Relaxed structures from a DFT study of these cases:
- the etch step (*Si)2(*SiCl)CCl + Cl(g) → (*Si)(*SiCl)CCl2 + *Si• (Cl• breaking the C-Si back bond, from the C side; C in place of the reacting Si atom) on Si(100)-(2×1), with one Cl on each dimer atom
- the etch step Cl(g) → Cl (on its neighbour Si), with none of the surface's bonds parted (the first reaction of Cl• near the C-Si back bond of (*Si)2(*SiCl)CCl; C in place of the reacting Si atom) on Si(100)-(2×1), with one Cl on each dimer atom

They can include metastable forms and reference structures, such as a clean host or a free molecule. Learned potentials proposed many of the starting structures, and made any amorphous part.

A slab (CCl8H16Si55), relaxed in r2SCAN+rVV10 with the first 32 atoms held:
80
Lattice="10.8715 0 0 0 10.8715 0 0 0 27.5" pbc="T T F"
H 0.805 0.805 6.004
H 6.24 0.804 6
H 1.913 1.913 6.004
H 7.35 1.914 6
H 3.523 3.523 6.004
H 8.958 3.522 6
H 4.63 4.63 6.004
H 10.068 4.632 6
H 0.804 6.24 6
H 6.241 6.241 6.004
H 1.914 7.35 6
H 7.348 7.348 6.004
H 3.522 8.958 6
H 8.959 8.959 6.004
H 4.632 10.068 6
H 10.066 10.066 6.004
Si 0 0 6.927
Si 5.436 0 6.927
Si 2.718 2.718 6.927
Si 8.154 2.718 6.927
Si 0 5.436 6.927
Si 5.436 5.436 6.927
Si 2.718 8.154 6.927
Si 8.154 8.154 6.927
Si 4.077 1.359 8.286
Si 9.513 1.359 8.286
Si 1.359 4.077 8.286
Si 6.795 4.077 8.286
Si 4.077 6.795 8.286
Si 9.513 6.795 8.286
Si 1.359 9.513 8.286
Si 6.795 9.513 8.286
Si 8.136 0.018 9.646
Si 5.475 2.678 9.623
Si 10.833 2.748 9.646
Si 2.691 5.463 9.634
Si 0.011 8.142 9.641
Si 5.407 8.192 9.645
Si 8.191 5.411 9.651
Si 2.743 10.834 9.651
Si 1.33 1.339 10.895
Si 4.091 4.062 10.865
Si 6.814 6.822 10.894
Si 9.507 9.518 10.943
Si 6.801 1.353 11.081
Si 9.524 4.082 11.125
Si 1.346 6.808 11.064
Si 4.071 9.501 11.125
Si 2.718 2.698 12.155
Si 5.457 5.434 12.156
Si -0.001 0.004 12.265
Si 8.149 8.154 12.264
Si 5.436 0.024 12.501
Si 8.129 2.718 12.502
Si 0.052 5.451 12.514
Si 2.703 8.1 12.515
Si 9.614 1.341 13.748
Si 3.982 1.487 13.707
Si 1.655 4.102 13.687
Si 6.666 4.171 13.709
Si 4.053 6.499 13.687
Si 6.812 9.411 13.748
Si 9.45 6.861 13.751
Si 1.291 9.575 13.752
C 3.219 4.933 14.537
Si 4.642 3.511 14.785
Si 2.224 0.527 14.93
Si 0.6 2.319 14.928
Si 7.626 5.93 14.931
Si 5.834 7.554 14.931
Si 10.348 8.676 14.966
Si 8.635 10.39 14.951
Cl 2.595 5.558 16.137
Cl 4.905 3.247 16.802
Cl 2.763 0.04 16.857
Cl 8.11 0.041 16.874
Cl 0.084 2.78 16.868
Cl 8.114 5.39 16.858
Cl 5.37 8.07 16.87
Cl 10.82 8.207 16.915

A slab (CCl9H16Si55, net moment 1 μB), relaxed in r2SCAN+rVV10 with the first 32 atoms held:
81
Lattice="10.8715 0 0 0 10.8715 0 0 0 27.5" pbc="T T F"
H 0.805 0.805 6.004
H 6.24 0.804 6
H 1.913 1.913 6.004
H 7.35 1.914 6
H 3.523 3.523 6.004
H 8.958 3.522 6
H 4.63 4.63 6.004
H 10.068 4.632 6
H 0.804 6.24 6
H 6.241 6.241 6.004
H 1.914 7.35 6
H 7.348 7.348 6.004
H 3.522 8.958 6
H 8.959 8.959 6.004
H 4.632 10.068 6
H 10.066 10.066 6.004
Si 0 0 6.927
Si 5.436 0 6.927
Si 2.718 2.718 6.927
Si 8.154 2.718 6.927
Si 0 5.436 6.927
Si 5.436 5.436 6.927
Si 2.718 8.154 6.927
Si 8.154 8.154 6.927
Si 4.077 1.359 8.286
Si 9.513 1.359 8.286
Si 1.359 4.077 8.286
Si 6.795 4.077 8.286
Si 4.077 6.795 8.286
Si 9.513 6.795 8.286
Si 1.359 9.513 8.286
Si 6.795 9.513 8.286
Si 8.135 0.019 9.646
Si 5.474 2.679 9.624
Si 10.833 2.747 9.646
Si 2.691 5.463 9.636
Si 0.011 8.143 9.641
Si 5.407 8.192 9.645
Si 8.193 5.409 9.651
Si 2.743 10.834 9.652
Si 1.332 1.341 10.896
Si 4.091 4.062 10.867
Si 6.814 6.821 10.893
Si 9.51 9.52 10.941
Si 6.802 1.355 11.083
Si 9.524 4.083 11.127
Si 1.345 6.807 11.065
Si 4.07 9.5 11.124
Si 2.718 2.698 12.158
Si 5.459 5.433 12.156
Si 0 0.006 12.265
Si 8.155 8.15 12.259
Si 5.432 0.026 12.499
Si 8.13 2.72 12.505
Si 0.054 5.45 12.517
Si 2.7 8.102 12.515
Si 9.615 1.342 13.748
Si 3.983 1.489 13.71
Si 1.654 4.1 13.692
Si 6.665 4.173 13.715
Si 4.047 6.494 13.681
Si 6.821 9.418 13.735
Si 9.451 6.865 13.753
Si 1.29 9.577 13.753
C 3.221 4.933 14.537
Si 4.643 3.508 14.791
Si 2.224 0.528 14.933
Si 0.6 2.319 14.934
Si 7.635 5.927 14.94
Si 5.838 7.55 14.904
Si 10.352 8.676 14.972
Si 8.639 10.389 14.952
Cl 2.622 5.567 16.141
Cl 4.901 3.232 16.801
Cl 5.371 8.201 16.821
Cl 2.763 0.035 16.856
Cl 8.098 0.041 16.868
Cl 0.081 2.788 16.868
Cl 8.112 5.41 16.867
Cl 10.823 8.205 16.917
Cl 5.166 6.4 18.92

A slab (CCl9H16Si55, net moment 1 μB), relaxed in r2SCAN+rVV10 with the first 32 atoms held:
81
Lattice="10.8715 0 0 0 10.8715 0 0 0 27.5" pbc="T T F"
H 0.805 0.805 6.004
H 6.24 0.804 6
H 1.913 1.913 6.004
H 7.35 1.914 6
H 3.523 3.523 6.004
H 8.958 3.522 6
H 4.63 4.63 6.004
H 10.068 4.632 6
H 0.804 6.24 6
H 6.241 6.241 6.004
H 1.914 7.35 6
H 7.348 7.348 6.004
H 3.522 8.958 6
H 8.959 8.959 6.004
H 4.632 10.068 6
H 10.066 10.066 6.004
Si 0 0 6.927
Si 5.436 0 6.927
Si 2.718 2.718 6.927
Si 8.154 2.718 6.927
Si 0 5.436 6.927
Si 5.436 5.436 6.927
Si 2.718 8.154 6.927
Si 8.154 8.154 6.927
Si 4.077 1.359 8.286
Si 9.513 1.359 8.286
Si 1.359 4.077 8.286
Si 6.795 4.077 8.286
Si 4.077 6.795 8.286
Si 9.513 6.795 8.286
Si 1.359 9.513 8.286
Si 6.795 9.513 8.286
Si 8.136 0.018 9.64
Si 5.451 2.696 9.645
Si 10.868 2.724 9.623
Si 8.142 5.432 9.604
Si 2.706 5.457 9.64
Si 0.042 8.121 9.645
Si 5.398 8.195 9.651
Si 2.741 10.848 9.695
Si 4.099 4.106 10.933
Si 6.807 6.834 10.904
Si 9.545 9.523 10.906
Si 1.386 1.422 10.983
Si 9.455 4.042 10.956
Si 6.773 1.337 11.067
Si 1.374 6.77 11.091
Si 4.054 9.457 11.167
Si 5.526 5.422 12.225
Si 8.158 8.197 12.224
Si 0.065 10.839 12.241
Si 2.713 2.864 12.337
Si 10.74 5.418 12.316
Si 8.2 2.665 12.408
Si 5.394 0.042 12.508
Si 2.763 7.986 12.622
Si 9.564 1.209 13.68
Si 1.107 4.015 13.702
Si 6.888 4.151 13.651
Si 9.477 6.892 13.662
Si 6.846 9.466 13.704
Si 1.362 9.555 13.748
Si 4.011 1.552 13.771
Si 4.297 6.485 13.905
Si 2.236 0.528 14.949
Si 0.426 2.126 14.935
Si 5.107 3.345 14.911
Si 7.746 5.954 14.914
Si 10.396 8.663 14.916
Si 8.651 10.327 14.925
Si 6.038 7.658 14.952
C 4.245 5.021 15.146
Cl 1.301 5.473 15.2
Cl 5.681 2.585 16.732
Cl 3.944 5.392 16.803
Cl 8.258 5.401 16.828
Cl 2.721 0.05 16.892
Cl 10.83 2.647 16.866
Cl 10.836 8.185 16.872
Cl 5.661 8.298 16.874
Cl 8.236 10.862 16.866

A slab (CCl8H16Si55), relaxed in r2SCAN+rVV10 with the first 32 atoms held:
80
Lattice="10.8715 0 0 0 10.8715 0 0 0 25" pbc="T T F"
H 0.805 0.805 6.004
H 6.24 0.804 6
H 1.913 1.913 6.004
H 7.35 1.914 6
H 3.523 3.523 6.004
H 8.958 3.522 6
H 4.63 4.63 6.004
H 10.068 4.632 6
H 0.804 6.24 6
H 6.241 6.241 6.004
H 1.914 7.35 6
H 7.348 7.348 6.004
H 3.522 8.958 6
H 8.959 8.959 6.004
H 4.632 10.068 6
H 10.066 10.066 6.004
Si 0 0 6.927
Si 5.436 0 6.927
Si 2.718 2.718 6.927
Si 8.154 2.718 6.927
Si 0 5.436 6.927
Si 5.436 5.436 6.927
Si 2.718 8.154 6.927
Si 8.154 8.154 6.927
Si 4.077 1.359 8.286
Si 9.513 1.359 8.286
Si 1.359 4.077 8.286
Si 6.795 4.077 8.286
Si 4.077 6.795 8.286
Si 9.513 6.795 8.286
Si 1.359 9.513 8.286
Si 6.795 9.513 8.286
Si 8.136 0.018 9.646
Si 5.475 2.678 9.623
Si 10.833 2.748 9.646
Si 2.691 5.463 9.634
Si 0.011 8.142 9.641
Si 5.407 8.192 9.645
Si 8.191 5.411 9.651
Si 2.743 10.834 9.651
Si 1.33 1.339 10.895
Si 4.091 4.062 10.865
Si 6.814 6.822 10.894
Si 9.507 9.518 10.943
Si 6.801 1.353 11.081
Si 9.524 4.082 11.125
Si 1.346 6.808 11.064
Si 4.071 9.501 11.125
Si 2.718 2.698 12.155
Si 5.457 5.434 12.156
Si -0.001 0.004 12.265
Si 8.149 8.154 12.264
Si 5.436 0.024 12.501
Si 8.129 2.718 12.502
Si 0.052 5.451 12.514
Si 2.703 8.1 12.515
Si 9.614 1.341 13.748
Si 3.982 1.487 13.707
Si 1.655 4.102 13.687
Si 6.666 4.171 13.709
Si 4.053 6.499 13.687
Si 6.812 9.411 13.748
Si 9.45 6.861 13.751
Si 1.291 9.575 13.752
C 3.219 4.933 14.537
Si 4.642 3.511 14.785
Si 2.224 0.527 14.93
Si 0.6 2.319 14.928
Si 7.626 5.93 14.931
Si 5.834 7.554 14.932
Si 10.348 8.676 14.966
Si 8.635 10.39 14.951
Cl 2.595 5.558 16.137
Cl 4.905 3.247 16.802
Cl 2.763 0.04 16.857
Cl 8.11 0.041 16.874
Cl 0.084 2.78 16.868
Cl 8.114 5.39 16.858
Cl 5.37 8.07 16.87
Cl 10.82 8.207 16.915

A slab (CCl9H16Si55, net moment 1 μB), relaxed in r2SCAN+rVV10 with the first 32 atoms held:
81
Lattice="10.8715 0 0 0 10.8715 0 0 0 25" pbc="T T F"
H 0.805 0.805 6.004
H 6.24 0.804 6
H 1.913 1.913 6.004
H 7.35 1.914 6
H 3.523 3.523 6.004
H 8.958 3.522 6
H 4.63 4.63 6.004
H 10.068 4.632 6
H 0.804 6.24 6
H 6.241 6.241 6.004
H 1.914 7.35 6
H 7.348 7.348 6.004
H 3.522 8.958 6
H 8.959 8.959 6.004
H 4.632 10.068 6
H 10.066 10.066 6.004
Si 0 0 6.927
Si 5.436 0 6.927
Si 2.718 2.718 6.927
Si 8.154 2.718 6.927
Si 0 5.436 6.927
Si 5.436 5.436 6.927
Si 2.718 8.154 6.927
Si 8.154 8.154 6.927
Si 4.077 1.359 8.286
Si 9.513 1.359 8.286
Si 1.359 4.077 8.286
Si 6.795 4.077 8.286
Si 4.077 6.795 8.286
Si 9.513 6.795 8.286
Si 1.359 9.513 8.286
Si 6.795 9.513 8.286
Si 8.136 0.018 9.647
Si 5.477 2.677 9.623
Si 10.833 2.747 9.646
Si 2.69 5.464 9.635
Si 0.01 8.143 9.642
Si 5.406 8.193 9.646
Si 8.192 5.409 9.652
Si 2.744 10.834 9.652
Si 1.33 1.338 10.895
Si 4.091 4.061 10.861
Si 6.816 6.825 10.895
Si 9.508 9.518 10.944
Si 6.801 1.352 11.084
Si 9.523 4.082 11.127
Si 1.345 6.808 11.064
Si 4.072 9.503 11.127
Si 2.724 2.694 12.152
Si 5.462 5.426 12.15
Si -0.001 0.004 12.267
Si 8.15 8.155 12.267
Si 5.437 0.025 12.506
Si 8.129 2.716 12.505
Si 0.05 5.452 12.513
Si 2.701 8.104 12.513
Si 3.981 1.489 13.713
Si 1.65 4.095 13.677
Si 6.667 4.172 13.713
Si 4.059 6.504 13.676
Si 9.614 1.339 13.752
Si 9.451 6.864 13.753
Si 6.814 9.411 13.753
Si 1.291 9.576 13.755
C 3.218 4.933 14.509
Si 4.64 3.515 14.79
Si 2.223 0.527 14.937
Si 0.599 2.319 14.932
Si 7.63 5.929 14.937
Si 5.838 7.552 14.934
Si 10.354 8.672 14.975
Si 8.64 10.385 14.957
Cl 2.581 5.648 16.089
Cl 4.869 3.284 16.808
Cl 2.764 0.042 16.861
Cl 8.114 0.042 16.875
Cl 0.109 2.822 16.859
Cl 8.117 5.388 16.858
Cl 5.35 8.052 16.865
Cl 10.84 8.182 16.911
Cl 2.394 5.23 18.701

A slab (CCl9H16Si55, net moment 1 μB), relaxed in r2SCAN+rVV10 with the first 32 atoms held:
81
Lattice="10.8715 0 0 0 10.8715 0 0 0 25" pbc="T T F"
H 0.805 0.805 6.004
H 6.24 0.804 6
H 1.913 1.913 6.004
H 7.35 1.914 6
H 3.523 3.523 6.004
H 8.958 3.522 6
H 4.63 4.63 6.004
H 10.068 4.632 6
H 0.804 6.24 6
H 6.241 6.241 6.004
H 1.914 7.35 6
H 7.348 7.348 6.004
H 3.522 8.958 6
H 8.959 8.959 6.004
H 4.632 10.068 6
H 10.066 10.066 6.004
Si 0 0 6.927
Si 5.436 0 6.927
Si 2.718 2.718 6.927
Si 8.154 2.718 6.927
Si 0 5.436 6.927
Si 5.436 5.436 6.927
Si 2.718 8.154 6.927
Si 8.154 8.154 6.927
Si 4.077 1.359 8.286
Si 9.513 1.359 8.286
Si 1.359 4.077 8.286
Si 6.795 4.077 8.286
Si 4.077 6.795 8.286
Si 9.513 6.795 8.286
Si 1.359 9.513 8.286
Si 6.795 9.513 8.286
Si 8.135 0.019 9.647
Si 5.474 2.68 9.625
Si 10.833 2.748 9.647
Si 2.691 5.463 9.636
Si 0.01 8.143 9.642
Si 5.408 8.191 9.647
Si 8.192 5.41 9.652
Si 2.743 10.833 9.651
Si 1.332 1.339 10.893
Si 4.091 4.063 10.866
Si 6.815 6.821 10.898
Si 9.507 9.517 10.943
Si 6.801 1.354 11.082
Si 9.524 4.086 11.128
Si 1.345 6.807 11.065
Si 4.07 9.501 11.124
Si 2.718 2.696 12.154
Si 5.455 5.436 12.16
Si -0.001 0.004 12.263
Si 8.15 8.154 12.269
Si 5.432 0.026 12.501
Si 8.128 2.721 12.504
Si 0.054 5.453 12.522
Si 2.703 8.098 12.515
Si 9.617 1.345 13.745
Si 3.983 1.491 13.708
Si 1.656 4.097 13.686
Si 6.667 4.174 13.713
Si 4.049 6.497 13.691
Si 6.802 9.407 13.745
Si 1.298 9.579 13.747
Si 9.446 6.861 13.762
C 3.217 4.933 14.533
Si 4.638 3.518 14.789
Si 2.225 0.531 14.935
Si 0.598 2.321 14.938
Si 7.62 5.935 14.946
Si 5.825 7.555 14.936
Si 8.615 10.403 14.942
Si 10.344 8.698 14.96
Cl 2.557 5.528 16.127
Cl 4.898 3.257 16.803
Cl 2.769 0.041 16.857
Cl 8.083 0.061 16.857
Cl 0.073 2.782 16.866
Cl 8.117 5.416 16.867
Cl 5.353 8.072 16.868
Cl 10.812 8.362 16.948
Cl 0.489 6.097 18.582

A slab (CCl9H16Si55, net moment 1 μB), relaxed in r2SCAN+rVV10 with the first 32 atoms held:
81
Lattice="10.8715 0 0 0 10.8715 0 0 0 27.5" pbc="T T F"
H 0.805 0.805 6.004
H 6.24 0.804 6
H 1.913 1.913 6.004
H 7.35 1.914 6
H 3.523 3.523 6.004
H 8.958 3.522 6
H 4.63 4.63 6.004
H 10.068 4.632 6
H 0.804 6.24 6
H 6.241 6.241 6.004
H 1.914 7.35 6
H 7.348 7.348 6.004
H 3.522 8.958 6
H 8.959 8.959 6.004
H 4.632 10.068 6
H 10.066 10.066 6.004
Si 0 0 6.927
Si 5.436 0 6.927
Si 2.718 2.718 6.927
Si 8.154 2.718 6.927
Si 0 5.436 6.927
Si 5.436 5.436 6.927
Si 2.718 8.154 6.927
Si 8.154 8.154 6.927
Si 4.077 1.359 8.286
Si 9.513 1.359 8.286
Si 1.359 4.077 8.286
Si 6.795 4.077 8.286
Si 4.077 6.795 8.286
Si 9.513 6.795 8.286
Si 1.359 9.513 8.286
Si 6.795 9.513 8.286
Si 8.136 0.018 9.647
Si 5.477 2.676 9.623
Si 10.833 2.747 9.646
Si 2.691 5.463 9.634
Si 0.01 8.144 9.642
Si 5.406 8.192 9.646
Si 8.192 5.409 9.652
Si 2.744 10.834 9.652
Si 1.33 1.338 10.896
Si 4.092 4.061 10.861
Si 6.816 6.825 10.896
Si 9.508 9.518 10.945
Si 6.802 1.352 11.084
Si 9.523 4.081 11.126
Si 1.346 6.808 11.063
Si 4.073 9.503 11.127
Si 5.463 5.425 12.15
Si 2.726 2.693 12.152
Si 0 0.004 12.267
Si 8.15 8.155 12.267
Si 5.438 0.025 12.506
Si 8.13 2.715 12.505
Si 0.05 5.452 12.512
Si 2.701 8.104 12.512
Si 3.981 1.488 13.714
Si 1.649 4.093 13.677
Si 6.668 4.172 13.713
Si 4.06 6.504 13.675
Si 9.614 1.339 13.753
Si 9.451 6.863 13.753
Si 6.815 9.411 13.753
Si 1.292 9.576 13.754
C 3.219 4.932 14.507
Si 4.642 3.514 14.79
Si 2.225 0.525 14.937
Si 0.6 2.317 14.933
Si 7.631 5.928 14.936
Si 5.839 7.551 14.934
Si 10.355 8.671 14.975
Si 8.641 10.384 14.958
Cl 2.582 5.647 16.086
Cl 4.87 3.287 16.808
Cl 2.765 0.04 16.861
Cl 8.119 0.036 16.879
Cl 0.113 2.821 16.861
Cl 8.118 5.387 16.858
Cl 5.349 8.048 16.865
Cl 10.839 8.183 16.911
Cl 2.453 5.208 18.716
